Calculated properties

When Ca2La4PdPt5 [I4/mmm] is calculated with r²SCAN, the average volume per atom is 23.4 Å³ per atom.